DFT results

| formula | space group | theory | remark | result | measured |
|---|---|---|---|---|---|
| chalcopyrite ZnSnAs2 | I-42d | DFT-r2SCAN | - | crystal density 5.48 g/cm^3 | density 5.53 g/cm³ (chalcopyrite, pycnometric) |
| Mg(ClO2)2 | P21/m | r²SCAN+rVV10 | - | calculated energy band gap 2.31 eV | - |
| Mg2ScTaO6 | R3, no. 146 | r²SCAN+rVV10 | - | energy relative to competing phases 32 meV atom⁻¹; atomization energy per atom 6.63 eV atom⁻¹ | - |
| elpasolite Cs2KYF6 | - | DFT-HSE06 | - | net spin moment 0.00 μ_B/atom | - |
| SbSI | C2/m, no. 12 | DFT-r2SCAN | - | electron effective mass m* 0.52 m_0 | - |
| KNa2B3O6 | P21/c, no. 14 | DFT-r2SCAN | without LO-TO splitting | highest phonon wavenumber at q = 0 (without LO–TO splitting) 1566 cm⁻¹ | - |
| NaZr2S3Cl3 | P31m, no. 157 | r²SCAN+rVV10 | - | calculated energy band gap 3.05 eV | - |
| SnGe2Te3 | P3m1, no. 156 | r²SCAN+rVV10 | - | crystal density 6.23 g/cm^3; energy relative to competing phases 28 meV atom⁻¹; atomization energy per atom 3.30 eV atom⁻¹ | - |
| KSr3BiO6 | C2/c | DFT-r2SCAN | - | net spin moment 0.00 μ_B/atom | - |
| ZrCo3B2 | P6/mmm | DFT-r2SCAN | - | highest magnetic moment on any atom 0.05 Bohr magnetons; μ0M 0.04 T; absolute DOS spin polarization at EF 12 % | - |
| KOCN | R3m | B3LYP | - | average volume per atom 20.6 Å³/atom | - |
| BaPb2Br2F4 | I4/mmm, no. 139 | r²SCAN+rVV10 | - | calculated energy band gap 3.42 eV | - |
| LaLuS3 | Pnma, no. 62 | DFT-r2SCAN | - | crystal density 5.59 g/cm^3; energy relative to competing phases -7 meV atom⁻¹; atomization energy per atom 5.87 eV atom⁻¹ | - |
| LiBH3 | C2/m, no. 12 | DFT-PBEsol | - | formation energy per atom -0.35 eV atom⁻¹ | - |
| chalcopyrite MgSiN2 | - | r²SCAN+rVV10 | - | net spin moment 0.00 μ_B/atom | - |
| NaSnBr3 | Cm, no. 8 | r²SCAN+rVV10 | - | crystal density 3.91 g/cm^3; energy relative to competing phases 40 meV atom⁻¹; atomization energy per atom 2.99 eV atom⁻¹ | - |
| Zr2NbMoHg | I4mm, no. 107 | r²SCAN+rVV10 | - | formation energy per atom -0.15 eV atom⁻¹ | - |
| WBeB | P-6m2, no. 187 | DFT-r2SCAN | - | minimum over directions of the r2SCAN phonon-limited resistivity ρ at 300 K 6.45 uOhm cm; resistivity anisotropy ρ_max/ρ_min (r2SCAN) 1.47; ρph(77 K) from Ziman's formula with r2SCAN 1.02 uOhm cm; temperature coefficient of the phonon-limited resistivity at 300 K in r2SCAN 0.415 % per K; r2SCAN Drude scattering time τ at 300 K 13.4 fs; r2SCAN plasma frequency 6.68 eV | - |
| Ti2SnO6 | C2/m, no. 12 | DFT-r2SCAN | - | calculated smallest direct gap 2.82 eV | - |
| MoSe2 | P63/mmc | HSE06+D3 | - | net spin moment 0.00 μ_B/atom | - |
| RbAu | P63/mmc | DFT-r2SCAN | - | net spin moment 0.00 μ_B/atom | - |
| SrPtRh2O6 | C2/m, no. 12 | DFT-r2SCAN | - | calculated energy band gap 1.74 eV | - |
| K2LaBrF4 | P4/mmm, no. 123 | DFT-PBEsol | - | average volume per atom 20.1 Å³/atom | - |
| Sr4Cu3In2P5 | P-6m2, no. 187 | DFT-HSE06 | - | average volume per atom 22.8 Å³/atom | - |